the aqueous cleavage of the Ge-Ge bond of GeH2(OH)-GeH3 (a cluster model of germanium) by water, 3 further explicit waters, in pure water, direct path with no adduct by r²SCAN-D4/SMD//B3LYP-D4 (remark: this method missed its lab check; ωB97M-V's barriers for Ge and SiGe are far above those from measured etch rates) -> Gibbs energy barrier at 25 °C (largest rise from the reactants or any minimum reached first) 137.9 kJ/mol, log10 of the Eyring rate per bond in s⁻¹ (25 °C, in pure water) -11.4
the aqueous cleavage of the Si-O bond of Si(CH3)2(OH)-OSi(OH)3 (a cluster model of a low-k organosilicate) by F⁻, 3 further explicit waters, etchant at 1 mol/L, direct path with no adduct by ωB97M-V/C-PCM//B3LYP-D4 (remark: this method missed its lab check; a lower path may exist) -> Gibbs energy barrier at 25 °C (largest rise from the reactants or any minimum reached first) 105.2 kJ/mol, log10 of the Eyring rate per bond in s⁻¹ (25 °C, 1 mol/L of etchant) -5.6
the aqueous cleavage of the Si-O bond of Si(CH3)(OH)2-OSiH3 (a cluster model of a low-k organosilicate) by water (helped by F⁻), 3 further explicit waters, etchant at 1 mol/L, associative path by r²SCAN-D4/SMD//B3LYP-D4 (remark: this method missed its lab check; a lower path may exist) -> Gibbs energy barrier at 25 °C (largest rise from the reactants or any minimum reached first) 93.9 kJ/mol, log10 of the Eyring rate per bond in s⁻¹ (25 °C, 1 mol/L of etchant) -3.7
Ge–Si bond cleavage in GeHF$_{2}$-SiH$_{3}$ (a cluster model of SiGe) by HF in aqueous solution, extra explicit waters: 3, etchant: 1 M, mechanism: associative, path: alternative to the lowest found by r²SCAN-D4/SMD//B3LYP-D4 (remark: this method missed its lab check; ωB97M-V's barriers for Ge and SiGe are far above those from measured etch rates) -> Gibbs energy barrier at 25 °C (largest rise from the reactants or any minimum reached first) 162.4 kJ/mol